Calculated properties

Crystal, Space group, Case, Functional, Remark, Result
Cu2HgGeS2Se2, Fmm2, -, DFT (PBEsol), -, modulus of rigidity (Hill average) 25.79 GPa; modulus of elasticity (Hill average) 69.12 GPa; Poisson's ratio (Voigt–Reuss–Hill average) 0.340; v_L (polycrystal) 4.164 km s⁻¹; aggregate shear-wave velocity V_S 2.050 km s⁻¹; Debye temperature from elastic constants 248.2 K
AuGaPt6, "P4/mmm, no. 123", "silver at the gold position, site fraction 1/4", HSE06 hybrid DFT, -, mean density of states in a window of roughly ±0.4 eV centred on E_F 0.677 states/eV per atom
Al4W, "P1, no. 1", "bismuth at the tungsten position (11-fold site), site fraction 1/6", HSE06 hybrid DFT, -, mean density of states in a window of roughly ±0.4 eV centred on E_F 0.239 states/eV per atom
In3S6Sc, "R3, no. 146", "selenium at the sulfur position (site 2 of 2), site fraction 1/18", r2SCAN meta-GGA, -, ΔE_sub 0.32 eV
RuSc2Zn2(101), "I4/mmm, no. 139", film thickness 12.6 Å, DFT (PBEsol), -, surface energy σ 1.90 J/m^2
Bi2KMg2Rb, "P4mm, no. 99", -, mBEEF, -, atomic volume 35.2 Å³ per atom
MgZrPd, P31m, "neutral Pd-on-Mg antisite, 27-atom cell", r2SCAN meta-GGA, -, average outward displacement of the defect's nearest neighbors 0.085 Å; largest host-atom relaxation distance 0.206 Å
CaLa2Pd, "Pnma, no. 62", -, r2SCAN+rVV10+SOC, doubtful: it includes the strain energy of another functional's geometry, formation energy -0.39 eV/atom
α-Cu3O8V2(001), "P-1, no. 2", film thickness 18.2 Å, DFT (PBEsol), -, net magnetization 0.08 μB per atom
At2Hg, "P42/nmc, no. 137", "copper at the mercury position, site fraction 1/8", rVV10, -, ΔE_sub 0.60 eV
Au4Ca5Pd, "P4/mmm, no. 123", -, DFT (PBEsol), doubtful, mean density of states in a window of roughly ±0.2 eV centred on E_F 0.588 states/eV per atom
Rh3Pt, I4/mmm, "neutral Rh vacancy (site 2 of 2), 32-atom cell, Pt-rich", r2SCAN+D3(BJ), -, E_f 1.59 eV